Computed values

Ba₂BiSbO₆ in C2/m, No. 12 was studied in PBEsol, where its formation energy referenced to the C2/m phases of BaBiO₃ and BaSbO₃ equals -115.5 meV atom⁻¹.